Calculated properties

Within r2SCAN meta-GGA, the point defect v(Hf)⁰ in C5 Hf1 Ta2 V2 (space group R3m, no. 160) (40-atom supercell) is found to have a mean outward shift of the defect site's first shell of neighbours of 0.038 Å and a largest shift of a host atom of 0.184 Å. Within r2SCAN meta-GGA, the point defect Mn(Fe)⁰ (site 2 of 2) in Fe3 Mn1 N4 (space group I-42m, no. 121) (32-atom supercell) (remark: doubtful) is found to have a mean outward shift of the defect site's first shell of neighbours of 0.031 Å and a largest shift of a host atom of 0.077 Å. Within r2SCAN meta-GGA, the point defect V(Ge)⁰ (next to 3 Si and 1 Sn) in Ge3 Si2 Sn1 (space group P2_1, no. 4) (24-atom supercell) is found to have a mean outward shift of the defect site's first shell of neighbours of -0.501 Å and a largest shift of a host atom of 1.983 Å. The point defect V(Cu)⁰ (8-fold site) in Cu3 La2 Mg1 Zn4 (space group P-4m2, no. 115) (30-atom supercell) was studied in r2SCAN meta-GGA (remark: doubtful: the cells may differ in a second way, such as a distortion that only some of them made, so their differences needn't come from the stated change), where its mean outward shift of the defect site's first shell of neighbours equals 0.144 Å and its largest shift of a host atom equals 0.249 Å.